First-principles data

RPBE//rev-vdW-DF2 run on the reaction RuCl4(g) + 4 Al(CH3)3(g) → Ru(s) + 4 Al(CH3)2Cl(g) + 4 CH3(g) (remark: this method missed its lab check, putting depositions too far uphill) finished: ΔE_rxn (electronic) = 0.34 eV, Gibbs free energy of reaction at 200 °C and 1 bar partial pressure of each gas = -1.97 eV, Gibbs free energy of reaction at 300 °C and 1 bar partial pressure of each gas = -2.38 eV, Gibbs free energy of reaction at 400 °C and 1 bar partial pressure of each gas = -2.79 eV